First-principles data

When a neutral Se-on-S antisite (site 5 of 6) in HgZn3S3Se (space group R3m) (48-atom cell, from the pure elements) is calculated with r²SCAN+SOC (remark: doubtful: it includes the strain energy of another functional's geometry), the defect formation energy is 0.21 eV. We ran DFT-r2SCAN on intermetallic CoNi4 (space group I4/m) and found that its transverse speed of sound in a polycrystal is 3.296 km/s and its elastic Debye temperature is 499.9 K. When Ta substituting for Hf in Hf3Ti3GeSi2 (space group P31m) (1 in 9) is calculated with DFT-HSE06, the substitution energy is 0.21 eV. We ran DFT-HSE06 on rhombohedral MnCoLa2O6(11-20) (10.9 Å thick film) and found that its electron affinity is 4.37 eV. When S_Te^× in a sheet of Bi2STeI2 (simulation box of 36 atoms) is calculated with DFT-PBEsol (remark: doubtful), the electron affinity is 4.67 eV. We ran TM on Co_Ni in YNiSi (yttrium nickel silicide) (space group I41md) (1/10 substitution) and found that its density of states within about 0.4 eV of the Fermi level is 0.739 states/eV per atom. When a (10-10) film of Ba2YS3 (about 14 Å thick (on the ordered crystal's own axes), with Ca for the outermost Ba) is calculated with HSE12s+SOC, the density of states within about 0.2 eV of the Fermi level is 0.303 states/eV per atom. We ran DFT-r2SCAN on Mo_Ru in TiSi2-type Al2Ru (1/8 substitution) and found that its substitution energy is 2.45 eV. When intermetallic Ca4Ga2Al(10-11) (space group R-3m) (4.4 Å thick film) is calculated with PBEsol+D3(BJ) (remark: doubtful: it includes the strain energy of another functional's geometry), the surface energy is 0.99 J/m². When In substituting for Sn in Zr6IrSn2 (space group P-62m) (1 in 6) is calculated with r²SCAN+SOC, the density of states within about 0.4 eV of the Fermi level is 0.933 states/eV per atom. When TiMoC (titanium molybdenum carbide) (space group R3m) is calculated with r²SCAN+SOC, the density of states within about 0.2 eV of the Fermi level is 0.701 states/eV per atom and the mean Fermi velocity is 2.553 10⁵ m/s. When the (100) surface of BaRhPtIn2 (space group P4/nmm) (4.6 Å film) is calculated with PET-OMat-S (machine-learned potential), the surface energy is 0.63 J/m². We ran WC on Ga5NPAs3(010) (space group Cm) (7.6 Å thick film) and found that its electron affinity is 3.75 eV. We ran DFT-r2SCAN on a freestanding sheet of WMoVSe6 (tungsten molybdenum vanadium selenide) (space group Cm) (number of layers: 1) (remark: doubtful: it includes the strain energy of another functional's geometry) and found that its energy of formation is -0.70 eV per atom. We ran DFT-PBEsol on a neutral H interstitial in VNbCSn (space group P-3m1) (32-atom cell) and found that its density of states within about 0.4 eV of the Fermi level is 0.613 states/eV per atom. When the (11-20) surface of MgLaAg2 (space group P63/mmc) (9.6 Å film) is calculated with DFT-r2SCAN, the surface energy is 0.90 J/m². When Cu substituting for Zn in Zn3N2 (space group Ia-3) (1 in 24) is calculated with DFT-r2SCAN, the lattice constant a is 9.715 Å and the change in volume per atom is -0.023 %. We ran HLE17 on intermetallic Mg3Y3Pt2Al (space group P31m) and found that its density of states within about 0.4 eV of the Fermi level is 0.728 states/eV per atom. We ran HISS on K3NaZn2Sn2 (space group Pm) and found that its computed widest gap near the Fermi level is 0.503 eV and its computed gap between filled and empty levels is 0.503 eV. We ran DFT-r2SCAN on intermetallic Ta6Ru7 (space group R-3m) and found that its density of states within about 0.4 eV of the Fermi level is 1.099 states/eV per atom. When Ga2In2PSb3(11-20) (space group P3m1) (6.5 Å thick film) is calculated with r²SCAN+D3(BJ)-ATM, the ionization potential is 5.18 eV. We ran rev-vdW-DF2 on the (001) surface of CaMgS2 (space group Cmcm) (13.7 Å film) and found that its electron affinity is 2.43 eV. When TiNb2Ge2 (space group P4/mbm) is calculated with DFT-PBEsol, the reflectance at 589 nm is 51.21 %, the refractive index at 589 nm is 3.209, the refractive index at 193 nm is 2.016 and the extinction coefficient at 193 nm is 2.651. We ran DFT-r2SCAN on Si substituting for As (site 4 of 4) in Al2PAs (space group P1) (1 in 8) (remark: doubtful: the moment doesn't fit the electron count, so bands are partly filled on this k-mesh) and found that its net spin moment of the cell is 0.557 μB and its largest spin moment on one atom is 0.095 μB. We ran PBEsol+DMFT on intermetallic ScRh2Sn (space group P4/mmm) and found that its largest lasting moment of a d shell in the paramagnet is 0.059 μB and its largest instantaneous moment of a d shell is 1.163 μB. When intermetallic Y2Zn2Al(100) (space group P4/mbm) (13.8 Å thick film) is calculated with rMS-RPBEl, the density of states within about 0.2 eV of the Fermi level is 0.901 states/eV per atom. When intermetallic VRh(110) (space group P4/mmm) (9.5 Å thick film) is calculated with DFT-HSE06, the density of states within about 0.2 eV of the Fermi level is 0.732 states/eV per atom. When Ga2InN2As (space group P3m1) is calculated with DFT-r2SCAN, the volume is 16.3 Å³ per atom. We ran BEEF-vdW on Mn substituting for Cr in Cr2Hf2C3 (space group P-1) (1 in 10) (remark: doubtful: it includes the strain energy of another functional's geometry) and found that its substitution energy is 0.09 eV. When Sn2Ge2BSi7 (space group Cm) (widely separated impurity pair) is calculated with DFT-HSE06 (remark: doubtful: it includes the strain energy of another functional's geometry), the interaction energy of the pair (negative for attraction) is -0.186 eV. When Fe substituting for Cu in Pt7Cu2 (space group P-31m) (1 in 6) is calculated with PET-OMat-S (machine-learned potential), the substitution energy is -0.38 eV. We ran SCAN+rVV10 on CdAg11Al20 (space group I-4m2) and found that its density of states within about 0.4 eV of the Fermi level is 0.360 states/eV per atom.